First-principles data

Compound & Case & Method & Remark & Result \\
\hline
the reaction Ru(cyclo[CCHCHCHCHCH])(chd)* → Ru(chd)* + cyclo[CCHCHCHCHCH]* on Ru(10-15) & chd: 1,3-cyclohexadiene & harmonic transition-state theory on r2SCAN+rVV10//rev-vdW-DF2 & the same calculation in rev-vdW-DF2 missed its lab check on barriers; an adsorbate's ring lies on the surface, and has nearly left its metal & log10 of the forward rate constant in s⁻¹ (200 °C) -4.1; log10 of the forward rate constant in s⁻¹ (300 °C) -1.2; log10 of the forward rate constant in s⁻¹ (400 °C) 0.9 \\
conversion of adsorbed CHCHCCHCH and adsorbed oxygen into adsorbed CHCHCCHC and adsorbed OH on Ir(100) & - & harmonic transition-state theory on optB88-vdW//rev-vdW-DF2 & the same calculation in rev-vdW-DF2 missed its lab check on barriers; a lower minimum lies just before the saddle & log10 of the forward rate constant in s⁻¹ (200 °C, per site at unit coverages) 6.5; log10 of the forward rate constant in s⁻¹ (300 °C, per site at unit coverages) 7.6; log10 of the forward rate constant in s⁻¹ (400 °C, per site at unit coverages) 8.4 \\